Simulation summary

LAK on r2SCAN geometries run on InGaZnO4 (amorphous), In atom (bonded to 6 O at 2.05 to 2.50 Å), pristine, quenched model 4 (remark: such values missed their lab check, which had only other elements; a learned potential made the glass) finished: nuclear quadrupole interaction constant C_Q(¹¹⁵In) = -119 MHz